formula	space group	system	functional	remark	result
BaCaSn2O6	P4/mmm	-2.4% biaxial strain in the (001) plane, other dimensions held	LDA	doubtful	strain energy E_s 22.73 meV atom⁻¹
ordered Ge0.125Si0.875	Pm	+4.5% shear strain between [010] and [100]	Tersoff (force field)	-	strain energy E_s 5.988 meV atom⁻¹; σ_shear 2.089 GPa
Ga5AlAs6	R3	+3.6% biaxial strain in the (0001) plane, other dimensions held	GFN1-xTB (tight binding)	-	strain energy E_s 23.85 meV atom⁻¹; average of the two in-plane principal stresses (tension taken as positive) 4.148 GPa
ordered Sn0.25Si0.75O2	Cmmm	-1.6% uniaxial strain along [001]	LDA	-	strain energy E_s 3.810 meV atom⁻¹; tension-positive uniaxial stress -8.709 GPa
Ag3Zn3Sn2	Pm	+1% biaxial strain in the (010) plane	MACE-MPA-0 (machine-learned potential)	-	strain energy E_s 0.455 meV atom⁻¹; average of the two in-plane principal stresses (tension taken as positive) 0.369 GPa
TaW3Si3Ge	Pmm2	-1.6% biaxial strain in the (100) plane	PET-OMAD-S (machine-learned potential)	-	strain energy E_s 6.487 meV atom⁻¹; average of the two in-plane principal stresses (tension taken as positive) -4.491 GPa
Zn4TeSSe2	P3m1	+2% biaxial strain in the (0001) plane, other dimensions held	Stillinger-Weber (force field)	-	strain energy E_s 12.71 meV atom⁻¹; average of the two in-plane principal stresses (tension taken as positive) 4.042 GPa
InGaAlP3	Cm	-1% uniaxial strain along [010]	GFN1-xTB (tight binding)	-	strain energy E_s 0.682 meV atom⁻¹; tension-positive uniaxial stress -0.931 GPa
InGaSb2	P3m1	-3% uniaxial strain along [1-100]	PET-OMAD-S (machine-learned potential)	-	strain energy E_s 4.911 meV atom⁻¹; tension-positive uniaxial stress -1.642 GPa
TiSn2S5Se	P3m1	+1.5% uniaxial strain along [0001]	rev-vdW-DF2	-	strain energy E_s 0.264 meV atom⁻¹; tension-positive uniaxial stress 0.387 GPa
MnFe5	P-3m1	-0.75% biaxial strain in the (0001) plane	MACE-MPA-0 (machine-learned potential)	-	strain energy E_s 1.358 meV atom⁻¹; average of the two in-plane principal stresses (tension taken as positive) -2.533 GPa
Ti2CSn MAX phase	P6_3/mmc	+1.6% biaxial strain in the (0001) plane	PET-MAD-S 1.6 (machine-learned potential)	-	strain energy E_s 6.126 meV atom⁻¹; average of the two in-plane principal stresses (tension taken as positive) 4.040 GPa